Task: estimate the rev-vdW-DF2 result for Hacac adsorbed on Al/Cu-terminated η2-CuAl(001) (axes b < c < a) (Hacac: acetylacetone (enol)).
Answer: shortest O–Al bond length between adsorbate and surface 1.83 angstrom, shortest C–Al bond length between adsorbate and surface 2.10 angstrom, d_max(C-C) within the adsorbate 1.52 angstrom and maximum C–O bond distance in the adsorbate 1.52 angstrom

Task: estimate the rev-vdW-DF2 result for COOH adsorbate on Ni₂Al₃(10-11), Al-terminated.
Answer: shortest O–Al bond length between adsorbate and surface 1.92 angstrom, shortest C–Al bond length between adsorbate and surface 2.06 angstrom, maximum O–C bond distance in the adsorbate 1.33 angstrom and adsorbate O–H bond length 0.99 angstrom